* tetragonal Hf2NiZnN (101) surface (No. 129), 13.0 Å thin film: HSE06 work function 4.12 eV
* BaAg2Sb2 (P4/nmm), (110) surface, 7.2 Å film: optB88-vdW work function 4.15 eV
* KIrSe2 (R-3m), (11-20) surface, 5.8 Å film: TASK work function 3.10 eV
* B19 TiPd (100) surface (No. 51), 11.3 Å thin film: PBEsol work function 4.25 eV
* tetragonal Y5NiSe4 (100) surface (No. 87), 8.9 Å thin film: r2SCAN work function 2.74 eV
* tetragonal La2Sb (101) surface (No. 129), 12.3 Å thin film: LDA work function 2.71 eV
* 4H-metallic silver (10-11) surface, 9.0 Å thin film: PBEsol work function 4.51 eV [measured: Ag (Fm-3m): work function 4.26 eV (flagged relatively uncertain, photoemission)]
* hexagonal VPdS2 (11-20) surface (No. 187), 9.2 Å thin film: LDA work function 4.81 eV